formula	system	functional	remark	shortest edge of the pseudocubic cell [Å]	middle edge of the pseudocubic cell [Å]	longest edge of the pseudocubic cell [Å]
antipolar orthorhombic (Pbca) ZrO2 with Si on 6.25% of the cation sites	clamped to the polar phase's (111) plane at -3% biaxial strain, in its own lowest orientation, one quasi-random Zr30Si2O64 cell	r2SCAN+rVV10	not checked against measurements	4.980	5.037	5.190